Simulation summary

When the recoil ejection of HfF2 from the surface of fluorinated monoclinic HfO2(001), with 7.6 bridging F per nm² (kick along the outward normal to the group HfF2 as a whole with ligands that it shared with its neighbours, which has 4 Hf-O and 2 F-Hf bonds to the surface and whose Hf lies 1.13 Å below the highest atom, 1.06 nm² cell at 0 K, one trajectory after a recoil of 15.49 eV, the departing fragment being the kicked atoms with any ligands that hung on them, less any that have broken away) is calculated with r2SCAN molecular dynamics (remark: may be off, as the trajectory didn't conserve energy well), the sphere-projected magnetic moment of the leaving fragment at 171.31 fs is 0.00 Bohr magnetons, the sphere-projected magnetic moment of the leaving fragment at 219.21 fs is 0.00 Bohr magnetons and the sphere-projected magnetic moment of the leaving fragment at 284.89 fs is 0.00 Bohr magnetons.